First-principles data

PBEsol + Landauer transport predicts that Cu solute at the (11-24)[1-100] STGB in hcp Ru (substituting for Ru, 3.1 solute atoms per nm²) (remark: the same calculation in r2SCAN missed its lab check on pure metals' clean boundaries; may not be converged) has a RA_doped − RA_clean of -0.076 fΩ m², a RA product of 0.665 fΩ m², a R̄ of 53.8 % and a Landauer conductance per unit cross-sectional area of 0.8090 ×10¹⁵ S/m².
r2SCAN + Landauer transport gives carbon as an interstitial impurity at the asymmetric 35.4° Σ27 boundary (1 -4 1)∥(-11 -4 5) of bcc molybdenum (site ranked 36 of 67 from the most stable by a learned potential, 0.79 solute atoms per nm²) (remark: this method missed its lab check on pure metals' clean boundaries) a RA_doped − RA_clean of 0.039 fΩ m², a RA product of 0.983 fΩ m², an average probability that an electron coming from the (1 -4 1) grain is reflected of 54.9 %, an average probability that an electron coming from the (-11 -4 5) grain is reflected of 54.2 % and a Landauer conductance per unit cross-sectional area of 0.5546 ×10¹⁵ S/m².
PBEsol + Landauer transport gives O interstitial at the asymmetric Σ75 (3 -4 0)/(2 -11 10) grain boundary in fcc Cu (misorientation 52.2°) (site ranked 50 of 96 from the most stable by a learned potential, 1.04 solute atoms per nm²) (remark: the same calculation in r2SCAN missed its lab check on pure metals' clean boundaries) a RA_doped − RA_clean of 0.12 fΩ m², a RA product of 0.315 fΩ m², a R̄ of 26.9 % and a Landauer conductance per unit cross-sectional area of 0.8542 ×10¹⁵ S/m².